Simulation summary

Task: estimate the DFT-LDA result for dititanium nitride (space group P3̄m1) (+3.6% shear deformation between [112̄0] and [11̄00]).
Answer: DOS within ~0.2 eV of E_F 1.031 states/eV per atom, average Fermi velocity 2.209 10⁵ m/s, E_strain 7.374 meV/atom and stress in shear 5.764 GPa